Simulation summary

- L12 TiCo$_3$: r2SCAN (remark: doubtful) density of states within about 0.2 eV of the Fermi energy 0.817 states/eV per atom, average Fermi velocity 2.819 10⁵ m/s, spin polarization ratio near the Fermi energy -92.64 %, highest spin moment of any atom 1.286 μ_B
- La$_2$PTe (11-20) surface [R3m], 4.2 Å thin film: HSE06 electron work function 3.10 eV
- RbCN5O2 [P1], Sr substituting for Rb, 1 in 4: HSE06 computed maximum gap around the Fermi energy 2.610 eV, computed HOMO-LUMO gap 0.663 eV, total spin moment m$_s$ of the cell 1 μ_B, highest spin moment of any atom 0.312 μ_B
- Hf$_6$GaSb$_2$ [P-62m]: PBEsol density of states within about 0.4 eV of the Fermi energy 0.391 states/eV per atom, shear modulus (VRH average) 65.21 GPa, Hill-averaged Young's modulus 167.7 GPa, elastic constant C$_{11}$ 224.7 GPa, elastic constant C$_{12}$ 94.54 GPa, elastic constant C$_{13}$ 93.64 GPa
- CdHg$_2$ZnS$_4$ (100) surface [I-42m], 8.6 Å thin film: r2SCAN specific surface energy 0.71 J/m^2
- TaMo3Rh2Co2 [Fmm2]: LDA density of states within about 0.4 eV of the Fermi energy 0.837 states/eV per atom
- protactinium(IV) chloride (PaCl$_4$) [I4$_1$/amd], (001) surface plane, 9.4 Å thin film: r2SCAN highest spin moment of any atom 0.965 μ_B
- Mn3Si [Fm-3m]: PBEsol+DMFT (remark: doubtful: the result may owe much to the strain of another method's geometry) largest local d moment surviving at long times in the paramagnet 2.236 μ_B, maximum equal-time d-shell moment 2.706 μ_B